Calculated properties

| crystal | case | functional | minimum Al–O bond length [Å] | max. Al-O bond distance [Å] | Al(surface)-Cl(adsorbate) bond distance [Å] |
|---|---|---|---|---|---|
| clean α-Al₂O₃(0001) slab | surface Al atom (bonded to 3 O, and to Cl of the adsorbate; 0.4 Å above the adsorbate-free surface's top heavy atom; one of 3 alike) beside intact adsorbed AlCl3, θ = 0.73 nm⁻² | r2SCAN+rVV10 | 1.70 | 1.81 | 2.25 |